Calculated properties

Calculations on Ag6TeO6 in R-3 with HSE06 yield a calculated min. direct gap of 1.81 eV, a calculated E_g (with SOC) of 1.20 eV and a calculated lowest direct bandgap including spin-orbit interaction of 1.78 eV.

With HSE06, we obtain for Cu2ZnIn2S5 in #8 a calculated min. direct gap of 1.16 eV and a calculated E_g (with SOC) of 1.15 eV.